Q: What does r2SCAN+rVV10//rev-vdW-DF2 give for cyclo[C(O)CHCHCHCHCH](ads) → CHCHCHCHCHCO(ads) on Rh(100) (remark: not checked against measurements)?
A: The energy of reaction with all species adsorbed separately is 0.18 eV.

Task: estimate the r2SCAN+rVV10//rev-vdW-DF2 result for the reaction Al(hfac)I* → AlI* + hfac* on Al/Cu-terminated η2-CuAl(001) (axes b < c < a) (hfac: hexafluoroacetylacetonate) (remark: this method puts whole depositions too far uphill).
Answer: energy of reaction with all species adsorbed separately 1.22 eV

Q: What does rev-vdW-DF2 give for the AlBrI2* → AlBrI* + I* step on Al-terminated D0₂₃-ZrAl3(110) (remark: this method puts whole depositions too far uphill)?
A: The energy of reaction with all species adsorbed separately is -0.17 eV.

Q: What does rev-vdW-DF2 give for the reaction Al(C2H5)(Cp)* → Al(Cp)* + C2H5* on Al-terminated NiAl(100) (remark: this method puts whole depositions too far uphill; an adsorbate's ring lies on the surface, and has nearly left its metal)?
A: The energy of reaction with all species adsorbed separately is -0.41 eV.

Task: estimate the rev-vdW-DF2 result for the transformation of surface-bound Hf(NH3)F2 into surface-bound Hf(NH2)(HF)F on the hafnium/nitrogen-terminated (100) face of HfN (remark: this method puts whole depositions too far uphill).
Answer: energy of reaction with all species adsorbed separately 1.41 eV